Calculations on Ti$_{2}$N$_{2}$Se (Cmc2$_{1}$) with PBEsol (remark: doubtful) yield a hole effective mass (harmonic mean over directions) of 0.871 m_0.